Ta3Te5S, isolated sheet by DFT-PBE (remark: doubtful: it includes the strain energy of another functional's geometry) → alloy formation energy referenced to the corresponding TaS2 and TaTe2 sheets 8.881 meV/atom
Ta3Te4S2, isolated sheet by DFT-PBEsol (remark: doubtful: the cell and its end members may not have kept one structure) → alloy formation energy referenced to the corresponding TaS2 and TaTe2 sheets 8.373 meV/atom
ordered TaTe1.25S0.75, isolated sheet by PET-OMat-S (machine-learned potential) (remark: doubtful: the cell and its end members may not have kept one structure) → alloy formation energy referenced to the corresponding TaS2 and TaTe2 sheets -9.599 meV/atom